Computed values

RhCu2Zn3 (space group P4/mmm) / HSE06 hybrid DFT / calculated bandgap energy: 0.00 eV